DFT results

According to LAK on r2SCAN geometries, an In atom (bonded to 5 O at 2.06 to 2.34 Å) in amorphous InGaZnO4 (defect-free, quenched sample 1) (remark: such values missed their lab check, which had only other elements; a learned potential made the glass) has a ¹¹⁵In nuclear quadrupole coupling constant (C_Q) of 246 MHz.
According to DFT-r2SCAN, a S–S defect pair (S(O)–S(O)) in α-quartz SiO2 (charge 0) has a Si Bader charge (one atom, 2.1 Å from the defect center) of 3.11 e, a Si Bader charge (one atom, 2.3 Å from the defect center) of 3.11 e, an average net Bader charge of 2 oxygen atoms at a distance of 2.5 Å from the defect centre of -1.62 e, a Si Bader charge (one atom, 2.6 Å from the defect center) of 3.12 e, an O Bader charge (one atom, 2.6 Å from the defect center) of -1.62 e and an O Bader charge (one atom, 3.2 Å from the defect center) of -1.61 e.